Simulation summary

Q: What does vdW-DF-C09 give for CF4 (space group #15) (pressurized to 8 GPa)?
A: The wavenumber of the lowest-lying optical phonon at the Brillouin zone centre (negative if imaginary) is 98.67 1/cm.

Task: estimate the HSE06 result for Bi2ScHf3 (space group #115).
Answer: D(E) averaged from about 0.2 eV below to about 0.2 eV above E_F 0.545 states/eV per atom

Q: What does vdW-DF-cx give for MgZn3Se4 (space group P3m1) (on the lattice of MgZn3S4)?
A: The hole eff. mass (directional harmonic avg.) is 0.364 m0.

Task: estimate the GFN1-xTB (tight binding) result for Pb4Bi4Se5Te5 (space group Pm).
Answer: wavenumber of the lowest-lying optical phonon at the Brillouin zone centre (negative if imaginary) 23.90 1/cm

Q: What does PBEsol+D3(BJ) give for CsICl6 (space group #148) (-4.5% biaxial strain parallel to (0001))?
A: The V/N is 25.9 Å³/atom.

Task: estimate the r2SCAN result for ordered Hf0.25Ti0.75O2 (space group #71) (+1.6% [100] uniaxial strain).
Answer: V/N 11.0 Å³/atom

Task: estimate the MACE-MPA-0 (machine-learned potential) result for Ca2TaPbO6 (space group R3).
Answer: elastic stiffness c44 35.03 GPa, Poisson's ratio ν_H in the Hill approximation 0.333, longitudinal sound velocity v_l (polycrystalline) 4.995 km s⁻¹, transverse acoustic velocity v_T in polycrystalline form 2.502 km s⁻¹ and Debye temperature from elastic wave velocities 341.8 K

Q: What does HSE06 give for K3AuSn4 (space group Pmmn)?
A: The calculated VBM–CBM gap is 0.96 eV.

Task: estimate the MACE-MPA-0 (machine-learned potential) result for Al3Ir2Mn (space group #123) (-3.6% biaxial strain parallel to (110)).
Answer: V/N 12.6 Å³/atom

Q: What does MACE-MPA-0 (machine-learned potential) give for AuCo8Hf3 (space group #160)?
A: The V/N is 13.5 Å³/atom.

Task: estimate the PBEsol result for AlPd8 (space group #139).
Answer: optical reflectivity at a wavelength of 589 nm 66.54 %, refractive index at 589 nm 2.087, Im(ñ) at 589 nm 3.928, refractive index at 193 nm 0.943 and Im(ñ) at 193 nm 1.521

Q: What does r2SCAN give for Ba2ZrTiN4 (space group P4mm)?
A: The unit-cell edge length a is 4.067 angstrom, the c-axis length is 8.285 angstrom, the density ρ is 5.694 g/cm^3 and the mean distance to the closest neighbouring atom is 2.192 angstrom.

Task: estimate the PBEsol result for Ta3NaRb2O9 (space group #164).
Answer: enthalpy of formation -2.68 eV atom⁻¹

Task: estimate the PBEsol result for Cu3Nb (space group #225).
Answer: enthalpy of formation 0.09 eV atom⁻¹

Task: estimate the HSE06 result for GaAu2LaO4 (space group #12).
Answer: V/N 15.6 Å³/atom

Task: estimate the PET-MAD-S 1.6 (machine-learned potential) result for Ta6ZrRu (space group I4/mmm).
Answer: G_H 55.34 GPa, VRH-averaged elastic modulus E 148.2 GPa, elastic stiffness c11 231.6 GPa, elastic stiffness c12 112.4 GPa, elastic stiffness c13 118.7 GPa and elastic stiffness c33 218.5 GPa

Task: estimate the PBEsol result for NiRuCo4 (space group #187).
Answer: net spin moment 1.09 μB/atom

Task: estimate the PBEsol result for Cu3Sr (space group #166).
Answer: calculated VBM–CBM gap 0.00 eV

Task: estimate the CHGNet 0.3.0 (machine-learned potential) result for In4Pt3Pd (space group #229) (+0.75% [110] uniaxial strain).
Answer: energy difference ΔE with respect to the unstrained lattice -0.102 meV per atom and uniaxial stress σ (positive in tension) -0.304 GPa

Q: What does SOGGA11 give for CrLaCl2F4 (space group #139) (-1% biaxial strain parallel to (001))?
A: The maximum local spin moment is 2.769 μB, the E_MAE (easy axis > 0) is 0.003 meV per atom, the volumetric magnetocrystalline anisotropy K_mc (positive for easy axis, negative for easy plane) is 0.023 MJ/m³ and the local orbital moment on the most magnetic species is -0.044 μB.

Task: estimate the r2SCAN result for SnCs3Sb3 (space group #8).
Answer: calculated VBM–CBM gap 0.00 eV

Task: estimate the rVV10 result for C2N2Te3 (space group #62).
Answer: calculated E_g (direct) 1.278 eV

Q: What does HSE06 give for CaB2F8 (space group P-3m1)?
A: The calculated E_g (direct) is 10.32 eV.

Q: What does M06-SX give for Al4B2P5Sb (space group #156) (remark: doubtful)?
A: The D(E) averaged from about 0.4 eV below to about 0.4 eV above E_F is 0.070 states/eV per atom.

Task: estimate the PBEsol result for CoTa5Si2 (space group #115) (in the unit cell of V5CoSi2).
Answer: bulk modulus B 525 GPa

Q: What does AM05 give for Al3CuPtNi (space group #25) (pressurized to 2.5 GPa)?
A: The V/N is 15.6 Å³/atom.

Task: estimate the PBEsol result for Ni3Co4Ag (space group #156) (-1.5% biaxial strain parallel to (0001)).
Answer: V/N 11.0 Å³/atom

Task: estimate the PBEsol result for NbGaCN (space group #187).
Answer: enthalpy of formation -0.15 eV atom⁻¹

Q: What does r2SCAN give for Ni2ZrAs2 (space group #139) (in the unit cell of ZrNi2P2)?
A: The D(E) averaged from about 0.2 eV below to about 0.2 eV above E_F is 0.358 states/eV per atom.

Q: What does PET-OMat-S (machine-learned potential) give for Al2In3N3As2 (space group #8)?
A: The G_H is 42.70 GPa, the VRH-averaged elastic modulus E is 110.6 GPa, the Poisson's ratio ν_H in the Hill approximation is 0.296, the Vickers hardness (empirical model) is 6.447 GPa, the longitudinal sound velocity v_l (polycrystalline) is 5.206 km s⁻¹ and the transverse acoustic velocity v_T in polycrystalline form is 2.804 km s⁻¹.

Q: What does PBEsol give for Al5Rh2Ni2Si3 (space group #42)?
A: The D(E) averaged from about 0.4 eV below to about 0.4 eV above E_F is 0.402 states/eV per atom.

Task: estimate the HISS result for Cu2Y2Li (space group #127).
Answer: calculated VBM–CBM gap 0.00 eV